Calculated properties

Cd2HgZnS4 in Pm by HSE06@PBE → calculated band-gap energy 1.72 eV
FrAgCu$_2$S$_2$ in C2/m, #12, C2/m atomic arrangement with 33% mixed pairs by DFT-r2SCAN → density 4.851 g/cm3, mean nearest-neighbour distance 2.444 Å, lattice parameter a 9.418 Å, length of lattice vector b 5.730 Å, lattice parameter c 13.25 Å, angle β between the conventional lattice vectors a and c 90.08 degrees
Hf$_2$SnO in Cc, #9 by DFT-r2SCAN → enthalpy of formation -1.45 eV atom⁻¹
WCo$_4$Al$_3$ in I4/mmm, #139 by DFT (LDA) → calculated band-gap energy 0.00 eV
TiWAlC in P-6m2, -0.5% uniaxial strain along [1-100] by DFT-PBEsol → near-Fermi-level density of states (DOS, window half-width ≈ 0.2 eV) 0.538 states/eV per atom, E(ε) − E(0) 0.326 meV per atom, uniaxial tensile stress (negative in compression) -1.481 GPa
UCoGa$_5$ in P4/mmm, #123, uniaxial strain ε = +2% along [001] by DFT-PBEsol → frequency of the lowest Γ-point optical mode (negative values denote imaginary frequencies) 105.3 1/cm
PtNO$_2$F$_6$ in Cmmm, #65, at p = 8 GPa by rev-vdW-DF2 → near-Fermi-level density of states (DOS, window half-width ≈ 0.2 eV) 0.643 states/eV per atom, spin polarisation of the electronic states near the Fermi level -56.11 %, highest spin moment of any atom 0.421 μB
CrPd$_8$ in I4/mmm, #139, spin-paired calculation by DFT (LDA) (remark: doubtful: it includes the strain energy of another functional's geometry) → E − E(FM start) 246.1 meV per Cr atom